Simulation summary

With HSE, we obtain for C1 Ga1 Mg3 (space group Pm-3m, No. 221) a formation energy per atom of 0.17 eV atom⁻¹.
Calculations on Br5 Cl1 Cs2 Ru1 (space group I4mm, No. 107) with DFT-LDA yield an electronic density of states near the Fermi level (within about 0.4 eV) of 0.508 states/eV per atom, a spin polarisation near the Fermi level of -74.59 % and a highest spin moment of any atom of 1.398 μ_B.
With r²SCAN, we obtain for Ca2 Se3 Sr1 (space group P-3m1, No. 164) (lattice fixed to that of SrCa$_{2}$S$_{3}$) an average nearest-neighbor distance of 2.892 angstrom and a ⟨d$_{NN}$⟩ (Se site, 6-fold coordination) of 2.911 angstrom.
Calculations on ordered Mg$_{0.5}$Cd$_{0.5}$SiP$_{2}$ (space group I-4, No. 82) with HSE yield a calculated E$_{gap}$ of 2.14 eV.
Calculations on Ag2 Hg1 S3 Se1 Sn1 (space group Cm, No. 8) (under uniaxial strain of +1% in the [010] direction) with PET-MAD-S 1.6 (machine-learned potential) (remark: without LO-TO splitting) yield a top zone-centre optical mode of 318 1/cm.
With PBEsol on HSE06 bands + spin-orbit coupling, we obtain for α-AgGaO2 (space group R-3m) a hole mobility in the ab plane at 300 K of 28.99 cm²/(V s), a hole mobility along the c axis at 300 K of 26.79 cm²/(V s), a longitudinal hole mobility μ$_{h}$ (along the stress, T = 300 K) of 28.99 cm²/(V s) and an average hole mobility perpendicular to the stress at 300 K of 27.89 cm²/(V s).
With PET-OMat-S (machine-learned potential), we obtain for GeMo3C3Sn (space group Amm2) a lowest Γ-point phonon frequency excluding acoustic modes (imaginary reported as negative) of 75.42 1/cm.
With HISS, we obtain for Cl4 Cs1 K2 Tl1 (space group P2/m, No. 10) an average electron effective mass of 0.69 m_e.
With HSE, we obtain for ordered In$_{0.2}$Al$_{0.8}$Sb (space group Imm2, No. 44) (+3% isotropic strain within the (001) plane) a calculated minimum direct energy gap of 1.359 eV.
With PBEsol+DMFT, we obtain for MnP-type NiSi (space group Pnma, No. 62) a largest screened d-shell local moment in the paramagnetic phase of 0.020 μ_B, an instantaneous d-shell moment (maximum over sites) of 0.973 μ_B and a quasiparticle mass enhancement of 1.105.
Calculations on Si2 Sr1 (space group R-3m, No. 166) with r²SCAN (remark: doubtful) yield an intraband plasma energy for polarisation parallel to the c axis of 2.211 eV.
Calculations on Al1 Ru3 Ti2 (space group P4/mmm, No. 123) (+2.4% isotropic strain within the (001) plane) with MS-B86bl yield an electronic density of states near the Fermi level (within about 0.2 eV) of 0.461 states/eV per atom, an E$_{strained}$ − E$_{unstrained}$ of 20.67 meV/atom and a mean in-plane stress σ$_{∥}$ (positive = tensile) of 10.27 GPa.